First-principles data

ordered InSb0.75As0.25 (P-43m) by r2SCAN with spin-orbit coupling → E_inv (r2SCAN, negative for inverted bands) -0.22 eV
HgGa4Sb4Te (R3m) by r2SCAN with spin-orbit coupling → E_inv (r2SCAN, negative for inverted bands) -0.01 eV